Calculated properties

Ti$_2$Ni$_2$In [P4$_2$/mnm] by DFT-r2SCAN → bulk modulus B 151 GPa
Y$_2$Ti$_2$SiO$_9$ [C2/m] by DFT-r2SCAN → principal component of the electric field gradient at the silicon site -1.95 ×10²¹ V/m², EFG asymmetry (Si) 0.33
Pr$_3$Sn [Pm$\bar{3}$m] by DFT-r2SCAN (remark: metallic, and in good metals electrons carry most of the heat) → bulk-to-shear modulus ratio 1.92, longitudinal sound velocity v$_L$ 3.33 km/s, transverse elastic wave velocity v$_t$ 1.85 km/s, Debye velocity 2.06 km/s, Θ$_D$ 195 K, minimum lattice thermal conductivity κ$_{min}$ 0.40 W/(m·K)
Zn$_7$Al [P$\bar{6}$m2] by DFT-r2SCAN → formation energy per atom 0.0 eV atom⁻¹